According to DFT-r2SCAN, the 42 Zn atoms in amorphous 1:3:6 indium-gallium-zinc oxide (undefected host, quenched structure no. 8) (remark: not checked against measurements; a learned potential made the glass) has a standard deviation over atoms of the initial-state Zn 1s shift of 0.31 eV, a lowest initial-state Zn 1s binding-energy shift (relative to their mean) of -0.53 eV and a highest initial-state Zn 1s binding-energy shift (relative to their mean) of 0.83 eV.